formula & symmetry & system & method & remark & result \\
\hline
W2NiB2 & Immm & - & DFT-r2SCAN & - & density of states within about 0.2 eV of the Fermi level 0.287 states/eV per atom \\
ScTiSi & P4/nmm & (001) slab, 21.5 Å thick film & WC & - & density of states within about 0.2 eV of the Fermi level 0.852 states/eV per atom \\
VB$_{3}$ & C2/m & - & mBEEF & - & density of states within about 0.2 eV of the Fermi level 0.186 states/eV per atom \\
CaMnSb$_{2}$ & P4/nmm & - & mBEEF & not the ground state & density of states within about 0.2 eV of the Fermi level 0.490 states/eV per atom; spin polarisation near the Fermi level -1.97 %; largest spin moment on one atom 3.753 μB \\
Mg$_{2}$Y$_{3}$ & P4/mmm & - & HSE12s & - & density of states within about 0.2 eV of the Fermi level 1.035 states/eV per atom \\
YGa3 & Pm-3m & (111) surface, 7.3 Å film & DFT-r2SCAN & - & density of states within about 0.2 eV of the Fermi level 0.567 states/eV per atom \\
TiNb$_{7}$ & I4/mmm & (100) slab, 11.5 Å thick film & DFT-r2SCAN & - & density of states within about 0.2 eV of the Fermi level 1.451 states/eV per atom \\
La3Cu & P4/mmm & - & DFT (LDA) & - & density of states within about 0.2 eV of the Fermi level 1.488 states/eV per atom; mean Fermi velocity 3.006 10⁵ m/s \\
Mn$_{2}$Fe$_{5}$Co & I4mm & (100) slab, 9.8 Å thick film & DFT-PBEsol & - & density of states within about 0.2 eV of the Fermi level 1.177 states/eV per atom; spin polarisation near the Fermi level 17.42 %; largest spin moment on one atom 2.748 μB \\
Hf3RhCo2 & P4/mmm & - & DFT-PBEsol & - & density of states within about 0.2 eV of the Fermi level 0.994 states/eV per atom; spin polarisation near the Fermi level -7.85 %; largest spin moment on one atom 0.338 μB \\
filled β-Mn-type Mo$_{3}$Pd$_{2}$N & - & (001) slab, 8.5 Å thick film & r2SCAN+SOC & - & density of states within about 0.2 eV of the Fermi level 0.725 states/eV per atom \\
Ba$_{2}$MgAu$_{6}$Al & R-3m & - & DFT-PBEsol & - & density of states within about 0.2 eV of the Fermi level 0.433 states/eV per atom; shear modulus (Hill average) 16.02 GPa; Young's modulus (Hill average) 44.32 GPa; elastic constant C11 105.8 GPa; elastic constant C12 50.04 GPa; elastic constant C13 46.32 GPa \\